First-principles data

crystal, case, theory, remark, result
chlorine substituting for oxygen in amorphous InGaZnO4, "O site originally coordinated by Zn (1.97 Å) and three In (2.06, 2.20, 2.21 Å), EF at the CBM, referenced to ½Cl2 and ½O2", HISS, a learned potential made the glass; not checked against measurements; one site in one model, E_f (q = +1) 2.53 eV; E_f (q = -1) 2.57 eV
amorphous SiO2 with 4.1 OH per nm², "bis(cyclopentadienyl)cobalt adsorbed on a full inhibitor layer of (dimethylamino)trimethylsilane (bound by SiMe3(NMe2) + H* → SiC3H9* + C2H7N; 2.8 per nm²), less one molecule per cell,, 1.45 nm² cell", transition-state theory on HSE06-D3(BJ)//r²SCAN+rVV10, not checked against measurements; one patch of a glass that a learned potential made; the slab has a lower form; with estimated vibrations, Arrhenius activation energy of molecular desorption at 250 °C 0.66 eV; common logarithm of k_des in s⁻¹ for the molecularly adsorbed species leaving intact at 150 °C 8.3; common logarithm of k_des in s⁻¹ for the molecularly adsorbed species leaving intact at 250 °C 9.8; common logarithm of k_des in s⁻¹ for the molecularly adsorbed species leaving intact at 350 °C 10.8